Simulation summary

Crystal & Space group & Case & Method & Largest shift of a host atom [Å] \\
\hline
W3MoS2Se6 & P-6m2 & neutral Mo interstitial, 36-atom cell & r2SCAN+rVV10 & 1.040 \\
monoclinic Al$_{2}$Ga$_{4}$N$_{3}$P$_{3}$ & P2 & neutral aluminum monovacancy (site 2 of 2), 24-site supercell & r2SCAN & 0.592 \\
LaNiCu11 & P-1 & neutral H interstitial, 26-atom cell & r2SCAN & 0.046 \\
triclinic AuAg$_{5}$Zn$_{6}$ intermetallic & P$\bar{1}$ & neutral silver monovacancy (site 1 of 3), 24-site supercell & PBEsol & 0.364 \\
monoclinic In$_{2}$Ag$_{2}$SiSe$_{6}$ & Cc & neutral selenium monovacancy (site 3 of 6), 44-site supercell & HSE06 & 0.823 \\
orthorhombic zirconium nickel silicide (ZrNiSi) & Imm2 & neutral native zirconium interstitial, 24-site supercell & r2SCAN & 1.660 \\
hexagonal hafnium nickel silicide (HfNi$_{6}$Si$_{4}$) & P$\bar{6}$m2 & neutral hydrogen in an interstitial position, 33-site supercell & r2SCAN & 0.118 \\
marcasite FeS2 & Pnnm & neutral Fe interstitial, 24-atom cell & r2SCAN & 0.261 \\